First-principles data

r2SCAN and HSE06 predicts that Cu2ScO4 in C2/c has a highest polar LO phonon frequency of 709 1/cm.
r2SCAN and r2SCAN+rVV10 gives Sr3Mg2Cu2Sb4 in P-3m1 a highest polar LO phonon frequency of 267 1/cm.
r2SCAN and r2SCAN+rVV10 predicts that CsCu2ICl2 in P21/m has a highest polar LO phonon frequency of 245 1/cm.
r²SCAN gives tetragonal LaYZn2As2O2 in P4mm a highest polar LO phonon frequency of 544 1/cm.
r²SCAN predicts that BaHf(PO4)2 in C2/m has a highest polar LO phonon frequency of 1195 1/cm.
r2SCAN and r2SCAN+rVV10 gives orthorhombic BaSnS3 in Pnma a highest polar LO phonon frequency of 340 1/cm.
r²SCAN gives tetragonal MgHgSi2As4 in I-4 a highest polar LO phonon frequency of 403 1/cm.
r2SCAN and r2SCAN+rVV10 predicts that cubic Cd3BeTe4 in P-43m has a highest polar LO phonon frequency of 406 1/cm.
r2SCAN and r2SCAN+rVV10 gives trigonal SrAg2(CO3)2 in P-3 a highest polar LO phonon frequency of 1502 1/cm.
r2SCAN+U and HSE06 gives tetragonal KUSi2O7 in P4/mbm a highest polar LO phonon frequency of 1224 1/cm.
r2SCAN and HSE06 gives Ba2RuF8 in C2/m a highest polar LO phonon frequency of 687 1/cm.
r²SCAN predicts that orthorhombic Ca2GeO4 in Pnma has a highest polar LO phonon frequency of 810 1/cm.
r²SCAN gives Y2AgCuO4 in P-6m2 a highest polar LO phonon frequency of 730 1/cm.
r²SCAN predicts that rhombohedral Na3VO4·3H2O in R3 has a highest polar LO phonon frequency of 3333 1/cm.
r2SCAN and r2SCAN+rVV10 gives monoclinic Zn4(P2S6)3 in C2/m a highest polar LO phonon frequency of 640 1/cm.
r²SCAN predicts that tetragonal Ag2HgGeS4 in I-42m has a highest polar LO phonon frequency of 385 1/cm.